Calculated properties

Within DFT (PBEsol), a neutral Ba vacancy (site 2 of 2) in Ba3Sc2NbO9 [P-3m1] (30-atom cell) is found to have a mean outward shift of the defect site's first shell of neighbours of 0.046 Å and a largest shift of a host atom of 0.095 Å.